Computed values

At the r2SCAN meta-GGA level, Hf3TaNi4InSn3 in P-4m2 shows a density of 10.70 g/cc, a ΔE vs. competing phases of 32 meV atom⁻¹ and a crystal binding energy relative to isolated atoms of 5.35 eV/atom. According to r2SCAN meta-GGA, Zr6AlTe in Cmcm has an area-weighted mean surface energy from the Wulff construction of 1.29 J/m², a fraction of the Wulff shape covered by the predominant {hkl} family of 32 %, a degree of flatness of the equilibrium particle shape of 1.42, an elongation of the Wulff polyhedron of 1.01, a sphericity of the Wulff shape of 0.91 and a nanoparticle formation energy (size 5 nm) of -0.144 eV/atom. At the r2SCAN+rVV10 level, GdMgZn2N16H32Cl8 in P2/m shows a bulk modulus B_0 of 27 GPa. At the r2SCAN meta-GGA level, Na2PtAu3 in R-3m shows a V/N of 20 Å^3/atom. According to r2SCAN meta-GGA, PtZn3 (0 0 1) in Pmmn has a surface formation energy of 1.0 J/m². According to HSE06 hybrid DFT, La2HfO5 in C2/c has a computed direct band gap of 4.92 eV and a density of 7.34 g/cc. At the r2SCAN meta-GGA level, Ti2ZnN in Cmcm shows a density of 5.78 g/cc, a ΔE vs. competing phases of -8 meV atom⁻¹, a crystal binding energy relative to isolated atoms of 5.08 eV/atom and a Fermi-level density of states of 0.52 per eV per atom. According to r2SCAN meta-GGA, Mg6TiO8 (1 0 0) in P4_332 has a VBM depth below vacuum of 5.6 eV. According to r2SCAN+rVV10, Cs3RbLi3Te3 in P4/nmm has a heat of formation of -1.1 eV/atom. At the r2SCAN meta-GGA level, Ru3Pt in P-6m2 shows a V/N of 14 Å^3/atom. According to HSE06 hybrid DFT, LaRhO3 in Cmcm has a magnetization M of 0.0 Bohr magnetons per atom. At the HSE06 hybrid DFT level, eulytine-type Bi4Ge3O12 shows a computed direct band gap of 5.01 eV. As measured, it has a band gap of 4.1 eV (eulytite, 298 K, approximate value). According to r2SCAN meta-GGA, Co5Ge2Sb in I4/mcm has a V/N of 13 Å^3/atom. At the a learned potential, on a structure that the potential relaxed and DFT didn't level, NdScAl in P4mm shows a volume of the MLFF-optimized structure without DFT optimization of 23.93 Å^3/atom, a MLFF formation energy E_form of the MLFF-optimised structure without DFT re-optimisation of -0.277 eV/atom and a ML-potential decomposition energy (negative if stable, structure relaxed by the potential and not by DFT) of 58 meV atom⁻¹. According to r2SCAN meta-GGA, Na5TlCo2Hf2V6O24 in C2 has an OH adsorption free energy of -1.30 eV, an oxygen evolution overpotential η of 1.53 V, a free energy change from *OH to *O of 1.02 eV and an abs(ΔG_O* − ΔG_OH* − 1.6 eV) of 0.58 eV. At the HSE06 hybrid DFT level, CuZnAl2GeSi2BN8 in Pc shows a computed direct band gap of 3.82 eV, a computed SOC-corrected band gap of 3.64 eV and a ΔE vs. competing phases of 111 meV atom⁻¹. According to r2SCAN meta-GGA, Rb2PtTeO5 in P2_1/m has a V/N of 19 Å^3/atom. At the r2SCAN meta-GGA level, V3(PO4)2 in P21/c shows a V/N of 12 Å^3/atom. According to DFT (PBEsol), Ni3Al2Ge2 in R-3m has a heat of formation of -0.4 eV/atom. According to r2SCAN meta-GGA, Ti2V2SnC3 in P6_3/mmc has a bulk modulus B_0 of 173 GPa. According to r2SCAN+U, ZnMo2O4 in Pbcm has a heat of formation of -1.8 eV/atom. At the r2SCAN meta-GGA level, BaCaH4 in P2_1/c shows an optical dielectric constant calculated with r2SCAN of 4.06. At the r2SCAN meta-GGA level, TiBeSi in P6_3/mmc shows a V/N of 13 Å^3/atom. At the r2SCAN meta-GGA level, CoB2 in P2_1/m (spin polarization neglected) shows a density of 5.81 g/cc, a crystal binding energy relative to isolated atoms of 5.75 eV/atom and a Fermi-level density of states of 0.448 per eV per atom. According to HSE06 hybrid DFT, Cs2InAlO4 in I-4 has a computed direct band gap of 4.53 eV and a computed SOC-corrected band gap of 4.51 eV. At the r2SCAN+rVV10 level, zinc-blende BSb shows a computed band gap E_g of 0.8 eV. At the r2SCAN meta-GGA level, Hf3Pt in Pm-3n shows a G-modulus of 40 GPa and an E-modulus of 110 GPa. According to r2SCAN+rVV10, Ba2YCu2Si2 in R-3m has a magnetization M of 0.0 Bohr magnetons per atom. According to r2SCAN+rVV10, Pa2GeO6 in P2_1/m has a G-modulus of 53 GPa and an E-modulus of 141 GPa. At the HSE06 hybrid DFT level, Ba3Zn2Sc2As2O5 in I4/mmm shows a computed direct band gap of 1.18 eV, a computed SOC-corrected band gap of 1.06 eV, a density of 5.74 g/cc and a ΔE vs. competing phases of -37 meV atom⁻¹. At the DFT (PBEsol) level, SnSiO4 in Cmcm shows a G-modulus of 66 GPa and an E-modulus of 163 GPa. At the RPBE level, the (101) surface of LiNb6O12 in P-1 shows a RPBE molecular adsorption energy of N2 of -0.58 eV.